Computed values

Compound & Symmetry & System & Method & Result \\
\hline
CsCuMnF₆ & C2/c, monoclinic & - & r2SCAN meta-GGA & mass density 4.33 g cm⁻³; energy relative to the most stable decomposition products -2 meV atom⁻¹; atomization energy per atom 4.08 eV/atom \\
CsRbSe & P4/nmm & - & r2SCAN+rVV10 & bulk modulus K 16 GPa \\
Ti₃Pd₇ & C2/m, monoclinic & - & r2SCAN meta-GGA & E_f -0.6 eV/atom \\
Ga₃SiCN₃ & Pmn2₁, orthorhombic & (120) face, against: CdTe & r2SCAN+rVV10 & ionization potential (semilocal DFT) 5.72 eV; electron affinity at the semilocal level 3.03 eV \\
Y₂AgGa & Fm3̄m, cubic & (111) face & r2SCAN meta-GGA & surface energy per unit area 1.2 J m-2 \\
Ca₄PtO₆ & R3̄c, rhombohedral & - & r2SCAN meta-GGA & bulk modulus K 120 GPa \\
stannite Cu₂ZnSnS₄ & - & - & r2SCANh & computed band gap 1.1 eV \\
CeNi₂Sn₂ & P4/nmm, tetragonal & - & r2SCAN meta-GGA & total magnetic moment per atom 0.0 μB per atom \\